Simulation summary

acid ionization [Ta(C₃H₂O₄)(OH)₃(H₂O)](aq) ⇌ H⁺(aq) + [TaO(C₃H₂O₄)(OH)₂(H₂O)]⁻(aq), ligand, in any protonation state: malonate by ωB97M-V/SMD//B3LYP-D4 with 12 explicit outer waters plus a DLPNO-CCSD(T) correction found without them (remark: the same calculation in ωB97M-V/SMD missed its lab check; the method's mean absolute error on like measurements is 1.9 log units) -> pKa at 25 °C -0.7
acid ionization [Co(SO₄)(H₂O)₅](aq) ⇌ H⁺(aq) + [Co(SO₄)(OH)(H₂O)₄]⁻(aq), ligand, in any protonation state: sulfate by r²SCAN-D4/SMD//B3LYP-D4 with 12 explicit outer waters (remark: the same calculation in ωB97M-V/SMD missed its lab check; the method's mean absolute error on like measurements is 2.6 log units) -> pKa at 25 °C 6.7
dissociation of [SeO₂(OH)]⁻ into [SeO₃]²⁻ and H⁺ in water by ωB97M-V/SMD//B3LYP-D4 with 12 explicit outer waters plus a DLPNO-CCSD(T) correction found without them (remark: the same calculation in ωB97M-V/SMD missed its lab check; the method's mean absolute error on like measurements is 1.9 log units) -> pKa at 25 °C 9.2
reaction [Cu(OH)(H₂O)₅]²⁺ ⇌ [CuO(H₂O)₄]⁺ + H₂O + H⁺ in aqueous solution by LC-ωPBE-D3(BJ)/SMD//B3LYP-D4 with no outer waters and a literature proton hydration energy (remark: the same calculation in ωB97M-V/SMD missed its lab check; the method's mean absolute error on like measurements is 4.1 log units; a ligand is largely a radical, so the oxidation state is only formal) -> pKa at 25 °C -3.1
[Cu(NH₂OH)(H₂O)₃]⁺(aq) ⇌ [Cu(NH₂OH)(OH)](aq) + 2 H₂O + H⁺(aq), ligand, in any protonation state: hydroxylamine by PBE0-D3(BJ)/SMD//B3LYP-D4 with no outer waters and a literature proton hydration energy (remark: the same calculation in ωB97M-V/SMD missed its lab check; the method's mean absolute error on like measurements is 4.1 log units) -> pKa at 25 °C 7.1
dissociation of [WO(O₂)₂(OH)(H₂O)]⁻ into [WO(O₂)₂(OH)₂]²⁻ and H⁺ in water, ligand, in any protonation state: peroxide by ωB97M-V/C-PCM//B3LYP-D4 with no outer waters and a literature proton hydration energy (remark: the same calculation in ωB97M-V/SMD missed its lab check) -> pKa at 25 °C 15.1
deprotonation of aqueous [In(C₂H₇NO)(H₂O)₄]³⁺ to give [In(C₂H₇NO)(OH)(H₂O)₃]²⁺ and H⁺, ligand, in any protonation state: ethanolamine by LC-ωPBE-D3(BJ)/SMD//B3LYP-D4 with no outer waters and a literature proton hydration energy (remark: the same calculation in ωB97M-V/SMD missed its lab check; the method's mean absolute error on like measurements is 4.1 log units) -> pKa at 25 °C 1.6
H⁺ release from aqueous [Co(OH)₂(H₂O)₄]⁺ to form dissolved [Co(OH)₃(H₂O)₃] by PBE0-D3(BJ)/SMD//B3LYP-D4 with 12 explicit outer waters (remark: the same calculation in ωB97M-V/SMD missed its lab check; the method's mean absolute error on like measurements is 2.2 log units) -> pKa at 25 °C 4.3